Calculated properties

r2SCAN ΔSCF on r2SCAN+rVV10 geometries gives a surface Hf atom (bonded to 6 O, and to F of the adsorbate; 1.6 Å below the adsorbate-free surface's top heavy atom) beside intact adsorbed SiMe3F on monoclinic HfO$_2$(-111) hydroxylated to 2.3 bridged and 2.3 terminal OH groups/nm² (surface concentration Γ = 0.76 nm⁻²) (remark: its lab check passed, but had no case like this; its calibration, in a metal, may not carry over; at best metastable, as a reacted form is lower; less sure for a transition metal in a compound) a Hf 4f7/2 binding energy (referenced to the vacuum level of the adsorbate-free surface, calibrated to one measured line) of 21.69 eV. r2SCAN on r2SCAN+rVV10 geometries predicts that a surface Al atom (bonded to 3 N, and to C of the adsorbate; 1.6 Å below the adsorbate-free surface's top heavy atom) beside reacted GaMe3 (split into C2H6Ga (on Al and F) and CH3 (on Al)) on AlN(0001) with 3/4 ML of F (1 ML = one per top-layer Al atom) (surface concentration Γ = 1.00 nm⁻²) (remark: the slab has an unscreened polarization field; other products may be lower) has a ground-state Bader charge of Al of 2.35 e and a Bader atomic charge q(Al) in the core-hole final state, hole charge counted of 2.54 e. r2SCAN+rVV10 gives an α-In2Se3-type monolayer of AlGaTe3 (Te-Al-Te-Ga-Te from the bottom) (the polar form is the one with its fourfold metal below, in a form with sixfold metals and the middle anion centred (AbCaB), on the polar form's lattice) (remark: not checked against measurements; the gap closes away from the polar form, so it's sensitive to the k-mesh; the polar form is unstable) a total-energy difference E − E(polar) of 208.32 meV per 5-atom cell. rev-vdW-DF2 gives an ordered monolayer of the silanetriol C6H3F5O3Si (O-H* + R-Si(OH)3 → O-Si(OH)2R* + H2O, R = pentafluorophenyl) on 4H-SiC(0001), with one OH on each top Si atom (3.05 molecules per nm², 1 per cell) (remark: this kind of calculation missed its lab check; on the hexagonally stacked one of this polytype's two terraces; such tilts were far too large; the silanes aren't cross-linked) a tail-group tilt (from surface normal) of 40 deg. HSE06 predicts that P on Si's site next to interstitial O in beta-Si3N4 (P63/m) (net spin 0 μB at charge +1 and 1 μB at charge 0, in a metastable form at charge +1) (remark: it has rearranged away from the named sites; the pair isn't bound at some charges) has a donor level (1+/0) above E$_v$ of 0.53 eV and a donor level (1+/0) below E$_c$ of 5.24 eV. HSE06 on r2SCAN geometries gives an H atom (neighbours Ga at 1.60 Å (which has 3 O); nearest O at 2.73 and 2.73 Å) at an O vacancy holding one H (charge 0; as H on metal; the missing O was bonded to 3 Ga; nearest metals Ga at 1.7 Å, Ga at 1.9 Å, Ga at 2.3 Å, Zn at 3.4 Å and Zn at 3.7 Å) in amorphous Ga-Zn oxide (Ga:Zn = 1:2) (remark: not checked against measurements; a learned potential made the glass; it may ionize in a larger cell; this form is never the stable one in HSE06) a ¹H a$_{iso}$ of 84 MHz, a smallest-magnitude eigenvalue of the ¹H hyperfine matrix of 77.0 MHz, a ¹H hyperfine coupling tensor principal component (intermediate in magnitude) of 79.0 MHz and a ¹H hyperfine interaction along the principal axis of strongest coupling of 95.0 MHz. CCSD(T)//ωB97X-D3(BJ) predicts that the silyl-transfer reaction ScBr$_3$ + Si$_2$Cl$_6$ → Sc(SiCl$_3$)Br$_2$ + SiBrCl$_3$ in the gas phase (remark: not checked against measurements; an atom bridges the metal and another atom in the product) has a ΔH$_{rxn}$ at 298 K of 63.4 kJ/mol. DD-PBE0 on HSE06 geometries predicts that the fluorine–fluorine complex (F$_{\mathrm{O}}$–F$_{\mathrm{O}}$) in cubic yttria (charge +1, spin 1/2, about C1 symmetry, nucleus: Y with 4 O at 2.19 to 2.30 Å and 2 F at 2.32 to 2.42 Å, with the most spin) (remark: hardly checked against measurements for such a metal; this charge is never the stable one; the orbital term is left out, and may be large; the isotropic part lacks core polarization) has an isotropic part of the ⁸⁹Y hyperfine tensor of -44.3 MHz and a ⁸⁹Y dipolar hyperfine coupling constant T (A∥ = A$_{iso}$ + 2T) of -4.28 MHz. PBEsol on HSE06 geometries predicts that the carbon–chlorine complex (C$_{\mathrm{Al}}$–Cl$_{\mathrm{O}}$) in α-aluminum oxide (R-3c, #167) (charge +1, spin 1/2, about C1 symmetry, nucleus: O with 1 C at 1.41 Å and 3 Al at 1.90 to 2.17 Å, 1.41 Å from the atom with the most spin) has an isotropic hyperfine parameter a for ¹⁷O of -27.7 MHz, an anisotropic part b of the ¹⁷O hyperfine interaction (A∥ = a$_{iso}$ + 2b) of -11.1 MHz, an e²qQ/h for ¹⁷O of -7.44 MHz and an integrated spin magnetization in the atom's Voronoi volume of 0.062 electrons. r2SCAN gives an O atom (bonded to 3 Ga; 2.46 Å from the defect) at interstitial H (charge -1; as H on metal; nearest metals Ga at 1.5 Å, Ga at 2.4 Å, Ga at 3.1 Å, Ga at 3.2 Å and Ga at 3.3 Å) in Ga$_2$O$_3$ in the amorphous phase (remark: such values missed their lab check; a learned potential made the glass; usually not the lowest form at this charge) a ¹⁷O C_Q of 6.76 MHz and a quadrupole asymmetry parameter η of 0.12. LDA on PBEsol geometries predicts that a random distribution of Co on the Si sublattice of cobalt monosilicide (P2$_1$3, #198) (defect site fraction 3.1/100 overall, 6% on Si sites, spin-polarized with FM initial guess) has a g(E$_F$), electronic density of states per atom at the Fermi level of 0.57 states/(eV atom). HSE06 on r2SCAN geometries gives a Ga atom (bonded to 4 O; 3.63 Å from the defect) at an O vacancy with one H 2.3 Å away (charge -1; as H on metal; the missing O was bonded to 1 In, 1 Ga and 1 Zn; the metals nearest to the vacant site are Ga at 1.6 Å, In at 1.8 Å, Zn at 2.6 Å, Zn at 2.9 Å and Ga at 3.4 Å) in amorphous oxide with a metal composition of In:Ga:Zn = 2:1:1 (remark: such values missed their lab check; a learned potential made the glass; metals trap two of the electrons, and in HSE06 such forms are almost never as stable as charge +1) a nuclear quadrupole coupling constant C_Q of ⁷¹Ga of -11.0 MHz. r2SCAN molecular dynamics predicts that a primary Te recoil in antimony(III) telluride (quintuple-layer tetradymite, 6 bonded Sb, 140 atoms at 0 K with the r2SCAN+rVV10 lattice, PKA direction roughly 3° from [10-10], 36° from pointing at a bonded neighbour, its line passing 1.9 Å from the Sb atom 2.6 Å ahead, a single 10.9 eV recoil event) has a PE at 7.97 fs, referenced to the perfect lattice of 0.22 eV, a PE at 10.77 fs, referenced to the perfect lattice of 0.40 eV, a PE at 16.45 fs, referenced to the perfect lattice of 0.97 eV, a PE at 25.37 fs, referenced to the perfect lattice of 2.38 eV, a PE at 35.23 fs, referenced to the perfect lattice of 4.13 eV and a PE at 55.64 fs, referenced to the perfect lattice of 4.92 eV. PBEsol predicts that the band of the Si-O stretch of O bonded to Hf and Si (mixed with the Hf-O stretch of O bonded to Hf and Si; one mode per cell) at the reacting site after the step O-H* + Hf(OiPr)4 → O-Hf(OiPr)3* + iPrOH on α-cristobalite SiO$_2$(101) slab bearing 4.9 single silanols (≡Si-OH) per square nanometer of surface (slab model with a cell area of 1.6 nm²) (remark: another conformer than in r2SCAN+rVV10; the product may have lower forms) has an average bond length for the stretching mode of 1.613 Å. r2SCAN-D4//rev-vdW-DF2 gives the sublimation In2(C8H15N2)2(Me)4(s) → In2(C8H15N2)2(Me)4(g) (C8H15N2 has SMILES CC(C)(C)N=C1CCC[N-]1) (molecular crystal, P21/c symmetry, primitive-cell Z = 4, hypothetical structure with the Al analogue as template) (remark: the same calculation in rev-vdW-DF2 missed its lab check on differences between like compounds; the real compound may be bridged, and far less volatile) an electronic sublimation energy (no vibrational corrections) of 126.8 kJ/mol, an enthalpy of sublimation at 298 K, estimated as the static sublimation energy minus 2RT of 121.8 kJ/mol and a dispersion component (D4) of the static energy of sublimation of 90.9 kJ/mol. PBEsol predicts that a single Co adatom on Ta(110) with Ir in a quarter of its top layer (remark: not checked against measurements; the added element's arrangement is assumed) has an activation energy for adatom hopping along the easiest direction of 0.792 eV and an activation energy for adatom exchange with a surface atom of 0.638 eV. PBE0-D3(BJ)//ωB97X-D3(BJ) gives the gas-phase dissociation Ge(hmds)(OH) → Ge(OH) + hmds (hmds: bis(trimethylsilyl)amido) (remark: not checked against measurements) a 0 K bond dissociation energy of 3.81 eV. TASK on r2SCAN geometries gives MgZnO$_2$ in space group Pmc2₁ doped to 1.3×10²¹ cm⁻³ with Cl on the O sublattice (3.12% of sites) (ordered alloy, periodic array of neutral dopants, site beside 2 Mg and 2 Zn, at the undoped r2SCAN lattice, site symmetry m, no spin-orbit coupling) (remark: not checked against measurements; another form is close in energy, and other methods may prefer it) an E$_F$ − E$_C$ (rigid-band approximation, undoped host at the same electron concentration) of 1.021 eV and a density of states at the Fermi energy for a rigid-band model of the pristine host with equal electron density of 2.3e+21 per eV per cm³. LDA on r2SCAN+rVV10 geometries predicts that a free-standing (011) film of 8 cation layers cut from polar orthorhombic (Pca21) ZrO2 (polar axis c, with 4 H2O taken up on each face and 1 × (H⁺ taken off on the positive face and H⁺ added on the negative face) per 38 Å² cell) (remark: not checked against measurements; the bare film is only metastable) has a ΔE$_{ads}$ per cell for H$_2$O on the clean film (negative for exothermic adsorption) of -13.125 eV. ωB97X-D3(BJ) predicts that the gas-phase reaction of Nb(N(CH$_3$)$_2$)5 with H$_2$O$_2$ to form Nb(N(CH$_3$)$_2$)4(OOH) and HN(CH$_3$)$_2$ has an entropy of activation at 298 K and 1 bar (singlet pathway, from separated reactants) of -184.9 J/(mol K) and a ΔZPVE from the separated reactants to the singlet TS of 1.5 kJ/mol. ωB97M-V//ωB97X-D3(BJ) gives the dissociation of Cr(CO)$_5$(OH$_2$)⁺ into Cr(CO)$_4$(OH$_2$)⁺ and CO in the gas phase (remark: not checked against measurements; far from the other functionals; the double hybrid and the other functionals disagree; a ground state's spin is unsure) a D(0 K) of 0.97 eV. HSE06 on r2SCAN geometries gives CdTe:I (F-43m, N_I = 4.5×10²⁰ cm⁻³, 3.12% of Te sites) (ordered neutral dopants, r2SCAN+rVV10 lattice parameters of the pristine host, spin-orbit coupling neglected) (remark: this method missed its lab check) a calculated band gap change of the undoped host at the same electron concentration in a jellium background of -0.048 eV. r2SCAN-D4//ωB97X-D3(BJ) gives the gas-phase dissociative electron attachment e⁻ + PH(NEt2)2 → PH(NEt2) + NEt2⁻ (remark: not checked against measurements) a 0 K thermochemical limit for the reaction of 1.84 eV. r2SCAN+rVV10 gives lanthanum-doped HfO$_2$ in the polar Pca2_1 phase, La on 6.25% of cation sites with compensating V_O on 1.56% of O sites (epitaxially strained to the (111) plane of the polar phase at -1% biaxial strain, in its own lowest-energy orientation, single Hf$_{30}$La$_2$O$_{63}$ SQS) a CN_eff(La) of 6.5, a mean interatomic distance from La to its bonded neighbors of 2.381 Å, a CN_eff(Hf) of 6.6, a mean interatomic distance from Hf to its bonded neighbors of 2.123 Å, a CN_eff(O) of 3.3 and a mean interatomic distance from O to its bonded neighbors of 2.128 Å.